Calculated properties

| Crystal | Space group | Case | Theory | Remark | Result |
|---|---|---|---|---|---|
| substitutional Pb at the Σ7 (321)[$\bar{1}$11] symmetric tilt grain boundary in fcc Al | - | lead at an areal density of one atom per 0.30 nm² of interface, tensile loading normal to the interface at 0 K, no transverse strain allowed, 52-site bicrystal with a minimum width of 4.9 Å and interfaces 14 Å apart | RPBE | not checked against measurements; the boundary with Pb rearranged before its highest stress | ideal tensile strength change vs. pristine GB -30.7 % |
| amorphous indium-zinc oxide (1:2 In:Zn) | - | O atom (bonded to 4 Zn; 3.71 Å from the defect) at interstitial H (charge -1; as a hydroxyl; nearest metals Zn at 2.2 Å, Zn at 2.2 Å, Zn at 2.6 Å, In at 2.7 Å and In at 2.9 Å) | HSE06 on r2SCAN geometries | such values missed their lab check; a learned potential made the glass; it may ionize in a larger cell; metals trap two of the electrons, and in HSE06 such forms are almost never as stable as charge +1 | ¹⁷O quadrupolar coupling constant C_Q 1.89 MHz |
| rhombohedral BaTiO3 | R3m | K on Ba's site, with the pure elements as reservoirs | r2SCAN with HSE06 band edges | not checked against measurements | midgap formation energy 3.49 eV; most stable charge state with the Fermi level at midgap -1 e |
| amorphous gallium-zinc oxide (5:1 Ga:Zn) | - | O atom (bonded to 3 Ga; 2.96 Å from the defect) at an O vacancy (charge +2; the missing O was bonded to 3 Ga and 1 Zn; nearest metals Ga at 1.9 Å, Ga at 2.3 Å, Zn at 2.5 Å, Ga at 2.8 Å and Ga at 3.0 Å) | DFT (r2SCAN) | not checked against measurements; a learned potential made the glass; includes a lasting rearrangement of the glass; without the cell's charged background, about 0.2 eV higher per unit of positive charge; with the core hole its sign may differ | O 1s XPS binding energy shift (initial-state approximation) referenced to the mean of all O sites in the defect-free film 0.65 eV; initial-state ΔBE(O 1s) vs. the same atom without the defect 0.18 eV |
| gas-phase protolysis Ti(CH3)2Cp2 + HI → Ti(CH3)2CpI + CpH | - | - | PW6B95-D3(BJ)//ωB97X-D3(BJ) | the same calculation in ωB97M-V missed its lab check on transition metals' reaction enthalpies | Δ$_{r}$H(298 K) -3.1 kJ mol⁻¹ |
| gaseous LaCl3(thf) | - | name: trichloro(tetrahydrofuran)lanthanum | G0W0@ωB97X-D3(BJ)//ωB97X-D3(BJ) | not checked against measurements | IE of occupied level 13, numbered from the top with degenerate levels merged 18.2 eV; IE of occupied level 14, numbered from the top with degenerate levels merged 18.5 eV; IE of occupied level 15, numbered from the top with degenerate levels merged 21.1 eV; IE of occupied level 16, numbered from the top with degenerate levels merged 21.2 eV; IE of occupied level 17, numbered from the top with degenerate levels merged 22.7 eV; IE of occupied level 18, numbered from the top with degenerate levels merged 23.3 eV |
| β-Ga2O3 | C2/m | Os on Ga's site, on the Ga site with 6 O neighbours at a mean 2.00 Å, net spin 2 μB at charge +1 and 1 μB at charge 0 | DFT (r2SCAN) | such energies were too low in their lab check | vertical photoionisation energy for electron release from charge state 0 1.13 eV |
| SiH$_{3}$(ads) on Cl-precovered Rh(211) with an Cl areal density of 5.6 × 10^14 cm⁻² | - | slab area 1.07 × 10⁻¹⁴ cm² per cell | RPBE//rev-vdW-DF2 | the same calculation in rev-vdW-DF2 missed its lab check on clean surfaces; an adsorbed state may be short-lived; a bond is so stretched that an adsorbate may be little more than its pieces | change in adsorption energy relative to the clean surface (positive = weaker binding) 0.79 eV |